Simulation summary

According to HSE06 on r2SCAN geometries, an O atom (bonded to 2 Ga and 1 Zn; 2.57 Å from the defect) at an O vacancy holding two H (charge 0; as two H on metals; the missing O was bonded to 1 In, 1 Ga and 1 Zn; nearest metals Zn at 2.6 Å, In at 2.6 Å, Ga at 2.7 Å, Zn at 2.9 Å and Zn at 3.2 Å) in amorphous InGaZnO4 with a low mass density of 5.53 g cm⁻³ (remark: such values missed their lab check; a learned potential made the glass) has a quadrupole coupling C_Q of ¹⁷O of 5.60 MHz.
At the r2SCAN level, an O atom (bonded to 2 In and 1 Zn; 3.10 Å from the defect) at interstitial H (charge -1; as a hydroxyl; nearest metals Zn at 2.5 Å, In at 2.6 Å, In at 2.6 Å, In at 3.0 Å and In at 3.3 Å) in amorphous multicomponent oxide with In, Ga and Zn cations in a mole ratio of 10:1:1 (remark: such values missed their lab check; a learned potential made the glass; it may ionize in a larger cell; metals trap two of the electrons, and in HSE06 such forms are almost never as stable as charge +1) shows a quadrupole coupling C_Q of ¹⁷O of 4.90 MHz and a field-gradient asymmetry η of 0.45.
At the r2SCAN level, an O atom (bonded to 2 Ga and 1 Zn; 2.75 Å from the defect) at an O vacancy (charge +2; the missing O was bonded to 1 In, 1 Ga and 1 Zn; nearest metals In at 2.3 Å, Zn at 2.5 Å, Ga at 2.7 Å, In at 3.4 Å and In at 3.5 Å) in amorphous multicomponent oxide with In, Ga and Zn cations in a mole ratio of 1:1:4 (remark: such values missed their lab check; a learned potential made the glass) shows a quadrupole coupling C_Q of ¹⁷O of -4.49 MHz and a field-gradient asymmetry η of 0.14.
At the r2SCAN level, an O atom (bonded to 2 In and 2 Ga; to 2 In and 1 Ga without the defect; 3.19 Å from the defect) at an O vacancy (charge 0; the missing O was bonded to 2 In and 1 Ga; nearest metals Ga at 1.6 Å, In at 2.0 Å, In at 2.6 Å, In at 2.9 Å and In at 3.7 Å) in a-In-Ga-O (cation ratio In:Ga = 3:1) (remark: such values missed their lab check; a learned potential made the glass) shows a quadrupole coupling C_Q of ¹⁷O of 2.87 MHz and a field-gradient asymmetry η of 0.30.
According to HSE06 on r2SCAN geometries, an O atom (bonded to 1 In, 1 Ga and 2 Zn; 3.84 Å from the defect) at interstitial H (charge +1; as a hydroxyl; nearest metals Ga at 2.3 Å, Zn at 2.7 Å, In at 2.7 Å, Ga at 2.9 Å and In at 2.9 Å) in amorphous multicomponent oxide with In, Ga and Zn cations in a mole ratio of 1:3:2 (remark: such values missed their lab check; a learned potential made the glass) has a quadrupole coupling C_Q of ¹⁷O of 0.84 MHz.
At the LAK on r2SCAN geometries level, an O atom (bonded to 1 In, 1 Ga and 2 Zn; 3.79 Å from the defect) at an O vacancy holding one H (charge -1; as H on metal; the missing O was bonded to 2 In, 1 Ga and 1 Zn; nearest metals Zn at 1.9 Å, Ga at 2.0 Å, In at 2.1 Å, In at 2.4 Å and Ga at 3.4 Å) in amorphous multicomponent oxide with In, Ga and Zn cations in a mole ratio of 3:1:2 (remark: such values missed their lab check; a learned potential made the glass; it may ionize in a larger cell; metals trap two of the electrons, and in HSE06 such forms are almost never as stable as charge +1) shows a quadrupole coupling C_Q of ¹⁷O of 2.20 MHz.
At the r2SCAN level, an O atom (bonded to 2 In and 1 Ga at 1.82 to 2.29 Å) in amorphous multicomponent oxide with In, Ga and Zn cations in a mole ratio of 2:2:1 (pristine, quenched model 7) (remark: such values missed their lab check; a learned potential made the glass) shows a quadrupole coupling C_Q of ¹⁷O of -3.92 MHz and a field-gradient asymmetry η of 0.60.
At the LAK on r2SCAN geometries level, an O atom (bonded to 1 In, 1 Ga and 2 Zn; 3.00 Å from the defect) at an O vacancy (charge +2; the missing O was bonded to 1 In, 1 Ga and 1 Zn; nearest metals Zn at 2.0 Å, Ga at 2.5 Å, In at 2.5 Å, Zn at 3.2 Å and Ga at 3.6 Å) in amorphous multicomponent oxide with In, Ga and Zn cations in a mole ratio of 4:2:3 (remark: such values missed their lab check; a learned potential made the glass) shows a quadrupole coupling C_Q of ¹⁷O of -2.12 MHz.
At the r2SCAN level, an O atom (bonded to 1 Ga and 2 Zn; 1.86 Å from the defect) at an O vacancy holding two H (charge +2; as one H on metal and a hydroxyl; the missing O was bonded to 2 In and 2 Zn; nearest metals Zn at 1.8 Å, In at 2.1 Å, In at 2.4 Å, Zn at 3.0 Å and Ga at 3.4 Å) in amorphous multicomponent oxide with In, Ga and Zn cations in a mole ratio of 1:1:2 (remark: such values missed their lab check; a learned potential made the glass) shows a quadrupole coupling C_Q of ¹⁷O of 5.44 MHz and a field-gradient asymmetry η of 0.17.
According to r2SCAN with semicore states, an O atom (bonded to 1 In and 2 Ga at 1.83 to 2.13 Å) in amorphous multicomponent oxide with In, Ga and Zn cations in a mole ratio of 2:1:1 (pristine, quenched model 6) (remark: such values missed their lab check; a learned potential made the glass) has a quadrupole coupling C_Q of ¹⁷O of 5.20 MHz.
According to r2SCAN, an O atom (bonded to 3 In; 3.82 Å from the defect) at an O vacancy (charge 0; the missing O was bonded to 3 In; nearest metals In at 1.7 Å, In at 2.1 Å, In at 2.3 Å, In at 3.3 Å and In at 4.0 Å) in amorphous In2O3 (remark: such values missed their lab check; a learned potential made the glass; the structure isn't a minimum in HSE06; it may ionize in a larger cell) has a quadrupole coupling C_Q of ¹⁷O of 3.61 MHz and a field-gradient asymmetry η of 0.32.
According to r2SCAN, an O atom (bonded to 4 Zn at 1.98 to 2.06 Å) in a-In-Zn-O (cation ratio In:Zn = 1:5) (pristine, quenched model 1) (remark: such values missed their lab check; a learned potential made the glass) has a quadrupole coupling C_Q of ¹⁷O of -2.36 MHz and a field-gradient asymmetry η of 0.34.
According to LAK on r2SCAN geometries, an O atom (bonded to 3 Ga at 1.84 to 2.01 Å) in amorphous Ga2O3 (pristine, quenched model 4) (remark: such values missed their lab check; a learned potential made the glass) has a quadrupole coupling C_Q of ¹⁷O of 5.49 MHz.
According to r2SCAN, an O atom (bonded to 2 In and 1 Ga; 3.58 Å from the defect) at an O vacancy (charge +2; the missing O was bonded to 3 In and 1 Ga; nearest metals In at 2.2 Å, In at 2.4 Å, Ga at 2.6 Å, In at 2.8 Å and In at 3.8 Å) in amorphous multicomponent oxide with In, Ga and Zn cations in a mole ratio of 4:1:1 (remark: such values missed their lab check; a learned potential made the glass) has a quadrupole coupling C_Q of ¹⁷O of 4.95 MHz and a field-gradient asymmetry η of 0.46.
According to r2SCAN with semicore states, an O atom (bonded to 1 In, 1 Ga and 1 Zn at 1.84 to 2.04 Å) in amorphous multicomponent oxide with In, Ga and Zn cations in a mole ratio of 2:3:1 (pristine, quenched model 1) (remark: such values missed their lab check; a learned potential made the glass) has a quadrupole coupling C_Q of ¹⁷O of 5.23 MHz.
According to LAK on r2SCAN geometries, an O atom (bonded to 3 Ga; 2.60 Å from the defect) at an O vacancy (charge +2; the missing O was bonded to 1 In and 2 Ga; nearest metals Ga at 1.8 Å, Ga at 2.2 Å, In at 2.7 Å, Ga at 3.5 Å and Ga at 3.5 Å) in amorphous In-Ga oxide (In:Ga = 1:2) (remark: such values missed their lab check; a learned potential made the glass; includes a lasting rearrangement of the glass) has a quadrupole coupling C_Q of ¹⁷O of 5.96 MHz.
At the HSE06 on r2SCAN geometries level, an O atom (bonded to 1 In and 2 Ga; 3.79 Å from the defect) at an O vacancy holding one H (charge -1; as H on metal; the missing O was bonded to 1 In and 2 Ga; nearest metals Ga at 1.9 Å, Ga at 2.0 Å, In at 2.2 Å, In at 3.1 Å and Ga at 3.2 Å) in a-In-Ga-O (cation ratio In:Ga = 1:1) (remark: such values missed their lab check; a learned potential made the glass; it may ionize in a larger cell; metals trap two of the electrons, and in HSE06 such forms are almost never as stable as charge +1) shows a quadrupole coupling C_Q of ¹⁷O of 4.91 MHz.
At the HSE06 on r2SCAN geometries level, an O atom (bonded to 2 In and 2 Zn; 2.77 Å from the defect) at an O vacancy holding one H (charge -1; as H on metal; the missing O was bonded to 2 In and 1 Zn; nearest metals In at 1.6 Å, In at 1.8 Å, Zn at 2.3 Å, In at 3.2 Å and In at 3.3 Å) in a-In-Zn-O (cation ratio In:Zn = 1:1) (remark: such values missed their lab check; a learned potential made the glass; the structure isn't a minimum in HSE06; it may ionize in a larger cell; metals trap two of the electrons, and in HSE06 such forms are almost never as stable as charge +1) shows a quadrupole coupling C_Q of ¹⁷O of 2.88 MHz.
According to HSE06 on r2SCAN geometries, an O atom (bonded to 1 Ga and 3 Zn at 1.94 to 2.10 Å) in amorphous Ga-Zn oxide (Ga:Zn = 1:1) (defect-free, quenched sample 1) (remark: such values missed their lab check; a learned potential made the glass) has a quadrupole coupling C_Q of ¹⁷O of -5.04 MHz.